formula	space group	case	functional	remark	result
adsorbed CH₃C(C)CHC(CH)CH₃ on Ru(0001)	-	-	RPBE//rev-vdW-DF2	the same calculation in rev-vdW-DF2 missed its lab check	formation energy ΔE_f with respect to gaseous CH₄ and H₂ 7.07 eV
reaction cod* + O* → cyclo[CH2CH2CHCHCH2CHCHCH]* + OH* on Cu(111)	-	cod: 1,5-cyclooctadiene	rev-vdW-DF2	not checked against measurements	reaction energy E_rxn, non-interacting separate adsorbates -0.15 eV
a free-standing (10-10) film of 7 cation layers cut from wurtzite (P63mc) AlN	-	bare	r2SCAN+rVV10	not checked against measurements	effective coordination number (ECoN) of cation layer 1, counted from the surface (average of the two surfaces) 3.4; effective coordination number (ECoN) of cation layer 2, counted from the surface (average of the two surfaces) 4.0; effective coordination number (ECoN) of cation layer 3, counted from the surface (average of the two surfaces) 4.0; effective coordination number (ECoN) of cation layer 4, counted from the surface (average of the two surfaces) 4.0
clean Ge(001)-2x1	-	reaction BH3(g) → BH2* + H* (dissociative adsorption) at the two atoms of one dimer (bare Ge and bare Ge), surface supercell of 2.56 nm²	r2SCAN+rVV10	this method missed its lab check on barriers	activation energy from the adsorbed state 0.13 eV; E_TS − E(separated reactants) -1.35 eV
wurtzite-type AlN with calcium substituted on 16.7% and hafnium on 16.7% of the cation sites	-	(0001) thin film under +2% biaxial strain, one quasirandom Al₃₂Ca₈Hf₈N₄₈ supercell	DFT (LDA)	the same calculation in r2SCAN+rVV10 missed its lab check	k_t² 24.0 %
HCHO* dissociation to CH₂* + O* over the Ru/Si-terminated CsCl-type RuSi(110) slab	-	-	RPBE//rev-vdW-DF2	not checked against measurements	reaction energy E_rxn, non-interacting separate adsorbates 0.07 eV
CHC* → CH* + C* on Si-terminated NbSi₂(10-12)	-	-	optB88-vdW//rev-vdW-DF2	not checked against measurements	reaction energy E_rxn, non-interacting separate adsorbates 0.35 eV
low-density amorphous InGaZnO₄ (5.53 g/cm³)	-	In atom (bonded to 5 O; to 6 O without the defect; 2.50 Å from the defect) at an O vacancy (charge +2; the missing O was bonded to 2 In and 1 Ga; nearest metals In at 2.4 Å, In at 2.5 Å, Ga at 2.9 Å, Ga at 3.0 Å and Zn at 3.1 Å)	LAK on r2SCAN geometries	such values missed their lab check, which had only other elements; a learned potential made the glass	indium-115 quadrupolar coupling C_Q 360 MHz
first-order saddle point for formation of MoF₅ and HF from MoF₆ and atomic H via gas-phase abstraction	-	doublet-state reaction	ωB97X-D3(BJ)	-	abs(ν_imag) 1545 1/cm; molybdenum–hydrogen interatomic distance for the additional bond joining the reactants 2.84 angstrom; Mayer bond order for the additional inter-reactant Mo-H bond 0.20; overall charge on the first reactant's atoms by Hirshfeld (stockholder) partitioning -0.11 e; summed atomic spin populations Σρ_spin of the reactant 1 fragment 0.35
layer of C adatoms on tetragonal MoSi₂(110) with Mo/Si termination	-	A = 1.25 nm²	rev-vdW-DF2	-	work function Φ at 0.8 nm⁻² 4.65 eV; mean Bader partial charge summed over each adsorbate, at 0.8 adsorbates per square nanometer -2.11 e; work function Φ at 2.4 nm⁻² 4.97 eV; mean Bader partial charge summed over each adsorbate, at 2.4 adsorbates per square nanometer -2.09 e; work function Φ at 4.0 nm⁻² 5.28 eV; mean Bader partial charge summed over each adsorbate, at 4.0 adsorbates per square nanometer -2.05 e
a free-standing (010) film of 6 cation layers cut from antipolar orthorhombic (Pbca) HfO2	-	indexed on a 10.0 × 5.2 × 5.0 Å cell, with 5 H2O taken up on each face per 50 Å² cell	r2SCAN+rVV10	the same calculation in HSE06 missed its lab check; some molecules are loosely bound and turn easily; sensitive to the arrangement of H; the k-mesh can miss a band edge	ionisation energy I from bulk E_v (mean of top and bottom faces) 5.95 eV
amorphous SiO₂ with a methylated surface, used as a model of SiOCH, having 2.8 Si-CH₃ and 1.4 OH per square nanometer	-	RuO4 adsorbed, lateral cell area 1.45 nm², under 10 Pa of gas	transition-state theory on r2SCAN+rVV10	not checked against measurements; a lower, reacted state exists; one patch of a glass that a learned potential made; the slab may have a lower form	lg θ_eq for molecular adsorption at 250 °C, with no reactions considered -6.4
amorphous In-Ga-O with In:Ga = 3:1	-	In atom (bonded to 6 O; 3.57 Å from the defect) at interstitial H (charge -1; as H on metal; nearest metals In at 1.9 Å, In at 2.0 Å, Ga at 3.0 Å, In at 3.1 Å and In at 3.4 Å)	HSE06 on r2SCAN geometries	such values missed their lab check, which had only other elements; a learned potential made the glass; usually not the lowest form at this charge; includes a lasting rearrangement of the glass	indium-115 quadrupolar coupling C_Q -268 MHz
H_i in a-In-Ga-Zn-O (In:Ga:Zn = 4:2:3)	-	site average, O bonded to 1×Ga + 3×Zn	DFT-r2SCAN	a learned potential made the glass; not checked against measurements	relative site energy versus the average O site (q = +1) 0.13 eV
zinc-blende GeSi	F-43m	Pᵢ defect, ordered cell, defect charge +1	DFT-PBEsol	from a small supercell, whose images affect the defect strongly; the force constants are rough	minimum principal value of the onsite force-constant tensor Φ_ii of the phosphorus atom 4.4 eV/Å²; on-site force constant of P along the intermediate principal axis 8.0 eV/Å²; largest eigenvalue of the on-site force-constant matrix of P 8.0 eV/Å²
cristobalite-like GeSe₂	I-42d	Br_Se defect	DFT-HSE06	the host's gap may be too narrow; this method missed its lab check	(1+/1−) level relative to the valence band maximum 1.44 eV; (1+/1−) level's depth below the conduction band minimum 1.03 eV